Computed values

dehydrated surface of amorphous SiO2 bearing strained, exposed Si centers and 1.4 free OH groups per square nanometer, reaction HfCl4 → HfCl3* + Cl* at a full inhibitor layer of butanethiol (bound by BuSH → C4H9S* + H*; 0.7 per nm²), lateral cell area: 1.45 nm² | optB88-vdW//r²SCAN+rVV10 (remark: not checked against measurements; from a constrained structure, not a true saddle; one patch of a glass that a learned potential made; the slab has a lower form) | transition-state energy referenced to the reactants at infinite separation: -0.95 eV | activation barrier relative to the adsorbed state: 0.10 eV | inhibitor-induced shift in transition-state energy (inhibited minus uninhibited surface, each at its best site): -0.09 eV